Calculated properties

Q: What does r2SCAN molecular dynamics give for one impact of a neutral 25 eV Ar atom on Mo(110)(2×1)-O at half-monolayer coverage, threefold-hollow sites (incident along the normal, aimed at a point 0.1 Å from the middle of the widest gap between the top atoms, on a line that passes 1.57 Å from Mo 0.1 Å below the top and 1.60 Å from Mo 0.1 Å below the top, slab at 0 K, depths below the host's highest atom, negative above it) (remark: one trajectory, not a mean)?
A: The instantaneous slab kinetic energy (t = 1.2 fs) is 0.00 eV, the instantaneous slab kinetic energy (t = 7.1 fs) is 0.00 eV, the instantaneous slab kinetic energy (t = 13 fs) is 0.00 eV, the instantaneous slab kinetic energy (t = 19.1 fs) is 0.01 eV, the instantaneous slab kinetic energy (t = 25.4 fs) is 0.15 eV and the instantaneous slab kinetic energy (t = 31.5 fs) is 1.34 eV.

Task: estimate the r2SCAN molecular dynamics result for one impact of a neutral 25 eV Ne atom on reconstructed bare β-Si3N4(0001) (incident along the normal, aimed at a point 0.1 Å from the highest Si atom, on a line that passes 0.10 Å from Si 0.6 Å below the top and 1.66 Å from N at the top, slab at 0 K, depths below the host's highest atom, negative above it) (remark: one trajectory, not a mean).
Answer: instantaneous slab kinetic energy (t = 0.8 fs) 0.00 eV, instantaneous slab kinetic energy (t = 5 fs) 0.00 eV, instantaneous slab kinetic energy (t = 9.3 fs) 0.01 eV, instantaneous slab kinetic energy (t = 13.5 fs) 0.25 eV, instantaneous slab kinetic energy (t = 17.2 fs) 4.87 eV and instantaneous slab kinetic energy (t = 25.2 fs) 12.54 eV

Q: What does r2SCAN molecular dynamics give for one impact of a neutral 75 eV Ar atom on adsorbate-free W(110) (incident along the normal, on a line that passes 0.87 Å from W at the top and 0.84 Å from W 2.1 Å below the top, slab at 0 K, depths below the host's highest atom, negative above it) (remark: one trajectory, not a mean)?
A: The instantaneous slab kinetic energy (t = 0.7 fs) is 0.00 eV, the instantaneous slab kinetic energy (t = 4.1 fs) is 0.00 eV, the instantaneous slab kinetic energy (t = 7.5 fs) is 0.00 eV, the instantaneous slab kinetic energy (t = 10.9 fs) is 0.00 eV, the instantaneous slab kinetic energy (t = 14.4 fs) is 0.03 eV and the instantaneous slab kinetic energy (t = 18.4 fs) is 2.86 eV.

Q: What does r2SCAN molecular dynamics give for one impact of a neutral 50 eV Ar atom on clean α-quartz SiO2(0001) closed with siloxane bridges (incident along the normal, on a line that passes 1.66 Å from O at the top and 1.59 Å from O 0.2 Å below the top, slab at 0 K, depths below the host's highest atom, negative above it) (remark: the total energy wasn't well conserved; one trajectory, not a mean)?
A: The instantaneous slab kinetic energy (t = 549.8 fs) is 4.99 eV.